First-principles data

* ordered Mg0.25Zn0.75Te [Amm2, orthorhombic]: GGA-PBEsol (remark: doubtful) static dielectric constant 11
* Mg2SnSe4 [I-42m, tetragonal], in the Mg2GeSe4 lattice: GGA-PBEsol static dielectric constant 9